reaction (CH3)2NNH2* → N(CH3)2* + NH2* on Ru(0001) precovered with 2.9 tmm per nm², 1.02 nm² cell, tmm: trimethylenemethane by harmonic transition-state theory on optB88-vdW//rev-vdW-DF2 (remark: the same calculation in rev-vdW-DF2 missed its lab check on clean surfaces' barriers; may be too fast, as any rise to the separated fragments isn't counted) -> log10 of the rate constant of the forward reaction in s⁻¹ at 200 °C 7.7, log10 of the rate constant of the forward reaction in s⁻¹ at 300 °C 8.5, log10 of the rate constant of the forward reaction in s⁻¹ at 400 °C 9.1
tantalum nitride (space group Fm-3m, No. 225), freestanding (100) thin film (t = 0.44 nm), 2-atomic-layer film with current flowing along [001] at 300 K by DFT-r2SCAN (remark: not checked against measurements) -> Sharvin conductance per unit width 8.77 G₀/nm, ballistic Landauer conductance per cross-sectional area G/A 1.54 ×10¹⁵ S/m², area-normalized ballistic conductance relative to bulk 1.04, conductivity ratio σ/σ_bulk assuming equal, constant relaxation times 0.880